Simulation summary

1. Sc6AlN7 (R-3), neutral N vacancy (next to 1 Al and 5 Sc), 28-atom cell: GGA-PBEsol calculated largest eigenvalue gap in the neighborhood of the Fermi level 0.467 eV, calculated ε(lowest unoccupied) − ε(highest occupied) 0.000 eV
2. hexagonal Mo2 Se2 Te4 W1 (No. 187), antimony at the tungsten position (Sb_W), 1 in 4: optPBE-vdW calculated largest eigenvalue gap in the neighborhood of the Fermi level 0.244 eV, calculated ε(lowest unoccupied) − ε(highest occupied) 0.000 eV
3. BaV3O8 (P21/m), Cl substituting for O (site 6 of 6), 6.25% Cl: HSE calculated largest eigenvalue gap in the neighborhood of the Fermi level 2.333 eV, calculated ε(lowest unoccupied) − ε(highest occupied) 2.333 eV, M_tot per cell 3 μ_B, largest single-site spin moment (m_max) 0.777 μ_B
4. triclinic Al4 Ga1 In1 Sb6 (No. 1), tin at the aluminum position (Sn_Al) (site 3 of 4), 1 in 8: mTASK calculated largest eigenvalue gap in the neighborhood of the Fermi level 0.725 eV, calculated ε(lowest unoccupied) − ε(highest occupied) 0.000 eV
5. monoclinic Al2 As1 Ga2 Sb3 (No. 6), sulfur at the arsenic position (S_As) (next to 1 Al and 3 Ga), 1 in 4: TASK calculated largest eigenvalue gap in the neighborhood of the Fermi level 0.786 eV, calculated ε(lowest unoccupied) − ε(highest occupied) 0.000 eV
6. rhombohedral Al2 Fe1 La1 O6 (No. 146): HSE (remark: not the ground state) calculated largest eigenvalue gap in the neighborhood of the Fermi level 3.605 eV, calculated ε(lowest unoccupied) − ε(highest occupied) 3.605 eV, largest single-site spin moment (m_max) 4.152 μ_B
7. monoclinic Ag2 Ge1 Te3 (No. 9): HSE calculated largest eigenvalue gap in the neighborhood of the Fermi level 0.357 eV, calculated ε(lowest unoccupied) − ε(highest occupied) 0.357 eV [experiment: Ag2 Ge1 Te3 (phase not stated): band gap = 0.25 eV (existence of the compound disputed)]
8. orthorhombic Al1 N1 O1 Zn1 (No. 26): DD-RSH-CAM calculated largest eigenvalue gap in the neighborhood of the Fermi level 4.536 eV, calculated ε(lowest unoccupied) − ε(highest occupied) 4.536 eV
9. Rb2ThPbS4 (P2/m), neutral Th vacancy, 32-atom cell: r²SCAN calculated largest eigenvalue gap in the neighborhood of the Fermi level 1.928 eV, calculated ε(lowest unoccupied) − ε(highest occupied) 1.010 eV
10. triclinic Ba2 N3 P1 (No. 2), strontium at the barium position (Sr_Ba) (11-fold site), 1 in 12: DD-r²SCANH+SOC calculated largest eigenvalue gap in the neighborhood of the Fermi level 3.464 eV, calculated ε(lowest unoccupied) − ε(highest occupied) 3.464 eV
11. Ba2V3O9 (P21): optB86b-vdW calculated largest eigenvalue gap in the neighborhood of the Fermi level 1.718 eV, calculated ε(lowest unoccupied) − ε(highest occupied) 0.155 eV
12. monoclinic C2 Mg1 O4 (No. 14): DD-r²SCANH calculated largest eigenvalue gap in the neighborhood of the Fermi level 7.536 eV, calculated ε(lowest unoccupied) − ε(highest occupied) 7.536 eV